DFT results

reduced-density amorphous InGaZnO4 (ρ = 5.24 g cm⁻³), O atom (bonded to 3 In and 1 Zn; 3.58 Å from the defect) at interstitial H (charge -1; as H on metal; nearest metals In at 1.8 Å, In at 2.9 Å, Zn at 3.3 Å, In at 3.4 Å and Zn at 3.5 Å)
functional: r2SCAN meta-GGA
remark: not checked against measurements; a learned potential made the glass; usually not the lowest form at this charge; without the cell's charged background, about 0.2 eV higher per unit of positive charge; with the core hole its sign may differ
O 1s binding energy shift in the initial-state approximation, relative to the O mean in the pristine film: -0.18 eV
initial-state oxygen 1s core-electron binding energy minus that of the same atom without the defect: -0.18 eV